DFT results

Formula & Space group & Theory & Remark & top zone-centre optical mode [cm-1] \\
\hline
In$_2$Pd$_2$AgNi & P3m1 & HSE06 & without LO-TO splitting & 186 \\